Computed values

Formula  Symmetry  Case  Theory  Calculated widest gap in the density of states around EF [eV]  Calculated HOMO-LUMO energy gap ΔEHL [eV]  observed
LaMg2O6Ta  R-3  strontium replacing lanthanum, substituted fraction x = 1/4  PBEsol  4.193  0.000  -
ordered Si0.5Ge0.5  P1  -  LAK  1.089  1.089  Si0.5Ge0.5 (alloy, amorphous): optical gap = 1.43 eV (film, hydrogenated a-Si,Ge:H, about 50 at.% Ge, magnetron sputtered, Tauc plot)
palladium selenate  C2/c  silver replacing palladium, doped with 16.7% silver  PW91  0.819  0.234  -
tin monoxide  -  neutral vacancy on the oxygen sublattice in a sheet, 36-site supercell  PBE  1.377  1.377  -